Calculated properties

* NiPd2Si4 in #12: DFT-PBEsol (remark: doubtful: it relaxed to a cell whose proportions differ from the given one's by over 8%; without LO-TO splitting) maximum zone-center phonon frequency (no LO-TO splitting) 359 cm^-1
* Al4IrRh3 in #123: DFT-HSE06 (remark: without LO-TO splitting) maximum zone-center phonon frequency (no LO-TO splitting) 440 cm^-1
* TiPbP2O8 in #12: MACE-MPA-0 (machine-learned potential) (remark: without LO-TO splitting) maximum zone-center phonon frequency (no LO-TO splitting) 1111 cm^-1
* RuNbLiGe in #216: DFT-r2SCAN (remark: without LO-TO splitting) maximum zone-center phonon frequency (no LO-TO splitting) 443 cm^-1
* CaCoIn2 in Cmcm: SevenNet-l3i5 (machine-learned potential) (remark: without LO-TO splitting) maximum zone-center phonon frequency (no LO-TO splitting) 178 cm^-1
* Ni2CrMn5Mo4 in #12: DFT-PBEsol (remark: without LO-TO splitting) maximum zone-center phonon frequency (no LO-TO splitting) 380 cm^-1
* Rh2CoBi in I4/mmm: DFT-r2SCAN (remark: without LO-TO splitting) maximum zone-center phonon frequency (no LO-TO splitting) 191 cm^-1
* HfMnRhGe in F-43m: DFT-PBEsol (remark: without LO-TO splitting) maximum zone-center phonon frequency (no LO-TO splitting) 242 cm^-1
* Au2SiSe3 in #9: DFT-PBEsol (remark: without LO-TO splitting) maximum zone-center phonon frequency (no LO-TO splitting) 433 cm^-1
* SiSn in #186: PET-OMAD-S (machine-learned potential) (remark: without LO-TO splitting) maximum zone-center phonon frequency (no LO-TO splitting) 338 cm^-1
* In4GeP2Te in #121: PET-OMAD-S+D3(BJ) (machine-learned potential) (remark: without LO-TO splitting) maximum zone-center phonon frequency (no LO-TO splitting) 310 cm^-1
* Sn4Ag2Cu in #12: DFT-HSE06 (remark: without LO-TO splitting) maximum zone-center phonon frequency (no LO-TO splitting) 168 cm^-1
* In4RhLaSi2 in #123: DFT-HSE06 (remark: without LO-TO splitting) maximum zone-center phonon frequency (no LO-TO splitting) 485 cm^-1
* BiAg3Ca3P2 in #174: DFT-r2SCAN (remark: without LO-TO splitting) maximum zone-center phonon frequency (no LO-TO splitting) 234 cm^-1
* Ca2Pt2Al in Immm: PET-OMat-S (machine-learned potential) (remark: without LO-TO splitting) maximum zone-center phonon frequency (no LO-TO splitting) 339 cm^-1
* Al2Cu3AgPt2 in #160: EAM (force field) (remark: without LO-TO splitting) maximum zone-center phonon frequency (no LO-TO splitting) 270 cm^-1
* Lu2S2Te in #71: PET-OMat-S (machine-learned potential) (remark: without LO-TO splitting) maximum zone-center phonon frequency (no LO-TO splitting) 308 cm^-1
* Ag2Mn3Cu in #6: PET-OMat-S (machine-learned potential) (remark: doubtful; without LO-TO splitting) maximum zone-center phonon frequency (no LO-TO splitting) 217 cm^-1
* CaZn2O3 in P3m1: MACE-MPA-0+D3(BJ) (machine-learned potential) (remark: without LO-TO splitting) maximum zone-center phonon frequency (no LO-TO splitting) 544 cm^-1
* RuLa2LiO6 in #12: SevenNet-l3i5 (machine-learned potential) (remark: without LO-TO splitting) maximum zone-center phonon frequency (no LO-TO splitting) 641 cm^-1
* MgSn2Pb3S6 in #12: PET-OMAD-S (machine-learned potential) (remark: without LO-TO splitting) maximum zone-center phonon frequency (no LO-TO splitting) 258 cm^-1
* Ti5Ru7 in P-3m1: SevenNet-l3i5 (machine-learned potential) (remark: without LO-TO splitting) maximum zone-center phonon frequency (no LO-TO splitting) 341 cm^-1
* Bi2UO6 in #164: r²SCAN+D4 (remark: without LO-TO splitting) maximum zone-center phonon frequency (no LO-TO splitting) 643 cm^-1
* Zn2CuBa in #160: MACE-MPA-0 (machine-learned potential) (remark: without LO-TO splitting) maximum zone-center phonon frequency (no LO-TO splitting) 169 cm^-1